Simulation summary

gaseous GaOBr, name: bromooxogallium
functional: binary-encounter-Bethe (BEB) theory on Hartree-Fock orbitals with an ωB97M-V threshold
remark: not checked against measurements
peak total electron-impact ionisation cross-section: 8.16 Å²
E(σ_max) for electron-impact ionization: 76 eV

gaseous MoCl3(NEt2), name: trichloro(diethylamido)molybdenum
functional: binary-encounter-Bethe (BEB) theory on Hartree-Fock orbitals with an ωB97M-V threshold
remark: not checked against measurements; Hartree-Fock's electronic state may differ from DFT's
peak total electron-impact ionisation cross-section: 25.1 Å²
E(σ_max) for electron-impact ionization: 76 eV

gaseous PdS, name: palladium monosulfide
functional: binary-encounter-Bethe (BEB) theory on Hartree-Fock orbitals with an ωB97M-V threshold
remark: not checked against measurements; Hartree-Fock's electronic state may differ from DFT's
peak total electron-impact ionisation cross-section: 9.21 Å²
E(σ_max) for electron-impact ionization: 68 eV

gaseous RhO3, name: rhodium trioxide
functional: binary-encounter-Bethe (BEB) theory on Hartree-Fock orbitals with an ωB97M-V threshold
remark: not checked against measurements; its ionization threshold is unsure; Hartree-Fock's electronic state may differ from DFT's; spin-contaminated
peak total electron-impact ionisation cross-section: 7.49 Å²
E(σ_max) for electron-impact ionization: 104 eV

gaseous TaH2Cl3, name: trichlorodihydridotantalum
functional: binary-encounter-Bethe (BEB) theory on Hartree-Fock orbitals with an ωB97M-V threshold
remark: not checked against measurements; Hartree-Fock's electronic state may differ from DFT's
peak total electron-impact ionisation cross-section: 13.6 Å²
E(σ_max) for electron-impact ionization: 72 eV

gaseous Zr(NH2)4, name: tetraamidozirconium
functional: binary-encounter-Bethe (BEB) theory on Hartree-Fock orbitals with an ωB97M-V threshold
remark: not checked against measurements; Hartree-Fock's electronic state may differ from DFT's
peak total electron-impact ionisation cross-section: 15.2 Å²
E(σ_max) for electron-impact ionization: 76 eV

gaseous GeF(OH), name: fluoro(hydroxo)germanium
functional: binary-encounter-Bethe (BEB) theory on Hartree-Fock orbitals with an ωB97M-V threshold
remark: not checked against measurements
peak total electron-impact ionisation cross-section: 5.51 Å²
E(σ_max) for electron-impact ionization: 90 eV

gaseous SiEt2Cl2, name: dichlorodiethylsilane
functional: binary-encounter-Bethe (BEB) theory on Hartree-Fock orbitals with an ωB97M-V threshold
remark: not checked against measurements
peak total electron-impact ionisation cross-section: 19.6 Å²
E(σ_max) for electron-impact ionization: 72 eV

gaseous InBr3(thf), name: tribromo(tetrahydrofuran)indium
functional: binary-encounter-Bethe (BEB) theory on Hartree-Fock orbitals with an ωB97M-V threshold
remark: not checked against measurements
peak total electron-impact ionisation cross-section: 26.0 Å²
E(σ_max) for electron-impact ionization: 71 eV

gaseous IrS2, name: iridium disulfide
functional: binary-encounter-Bethe (BEB) theory on Hartree-Fock orbitals with an ωB97M-V threshold
remark: not checked against measurements; Hartree-Fock's electronic state may differ from DFT's; spin-contaminated
peak total electron-impact ionisation cross-section: 12.0 Å²
E(σ_max) for electron-impact ionization: 67 eV

gaseous Mg(NH2), name: amidomagnesium
functional: binary-encounter-Bethe (BEB) theory on Hartree-Fock orbitals with an ωB97M-V threshold
remark: not checked against measurements
peak total electron-impact ionisation cross-section: 6.31 Å²
E(σ_max) for electron-impact ionization: 54 eV

gaseous SiFClI2, name: chlorofluorodiiodosilane
functional: binary-encounter-Bethe (BEB) theory on Hartree-Fock orbitals with an ωB97M-V threshold
remark: not checked against measurements
peak total electron-impact ionisation cross-section: 15.7 Å²
E(σ_max) for electron-impact ionization: 64 eV